Simulation summary

We ran HISS on a neutral In antisite on the Sr site (13-fold site) in InAgSr6 [C2/m, #12] (32 atoms/cell) and found that its density of states within about 0.4 eV of the Fermi level is 0.769 states/eV per atom. When PuNTe [P4/nmm, #129] is calculated with rVV10, the lattice constant a is 3.976 Å and the lattice constant c is 7.751 Å. When KFr3Br4 [Cmmm, #65] is calculated with LAK, the mean electron mass is 0.35 m_e. When Ga2InBNP3 [P1, #1] is calculated with WC, the computed band gap is 0.49 eV. When a N substitutional on S (site 4 of 4) in CuTa2S4 [P3m1, #156] (substitution level 1/16) is calculated with rev-vdW-DF2, the substitution energy is 1.43 eV. When Ca2MgSbBi [Cmc2_1, #36] is calculated with N12-SX, the computed band gap is 0.62 eV. We ran DFT-PBEsol on a neutral Ta antisite on the Pb site in TaAlPb2O6 [R-3, #148] (40 atoms/cell) (remark: doubtful) and found that its largest spin moment on one atom is 0.917 μB. When a neutral Ag antisite on the Ga site in GaInAg2Te4 [I-42m, #121] (vs. pure elements, 32 atoms/cell) is calculated with DFT (LDA) (remark: doubtful: it includes the strain energy of another functional's geometry), the defect formation energy is 1.40 eV. When a P substitutional on N in GaCa3N [Pm-3m, #221] (substitution level 1/7) is calculated with DFT-PBEsol (remark: doubtful: the average over energy may be far from the value at the Fermi level itself, and can even change the other way), the density of states within about 0.4 eV of the Fermi level is 0.705 states/eV per atom. We ran r2SCAN+SOC on MoNbHf4N6 [Amm2, #38] and found that its density of states within about 0.4 eV of the Fermi level is 0.303 states/eV per atom. We ran r2SCANh on NbTaAl2O8 [P2, #3] and found that its onset of strong absorption (10 per μm) is 5.071 eV, its reflectance at 589 nm is 13.14 %, its refractive index at 589 nm is 2.137, its extinction coefficient at 589 nm is 0.000, its refractive index at 193 nm is 2.591 and its extinction coefficient at 193 nm is 1.136. When HgRbSbSe3(001) surface [P2_1/c, #14] (8.4 Å slab) is calculated with DFT-PBEsol, the electron affinity is 2.93 eV.